First-principles data

rSCAN predicts that RhFe₃ (No. 221) (remark: not the ground state) has a density of states within about 0.2 eV of the Fermi level of 1.022 states/eV per atom, a mean Fermi velocity of 2.928 10⁵ m/s, a spin polarisation near the Fermi level of -66.10 % and a largest spin moment on one atom of 3.074 μB. DFT-PBEsol predicts that BiIrSr₂O₆ (No. 2) (remark: not the ground state) has a density of states within about 0.2 eV of the Fermi level of 0.552 states/eV per atom, a spin polarisation near the Fermi level of -30.32 %, a shear modulus (Hill average) of 27.17 GPa, a Young's modulus (Hill average) of 76.16 GPa, a largest spin moment on one atom of 0.531 μB and a Poisson's ratio (Hill average) of 0.401.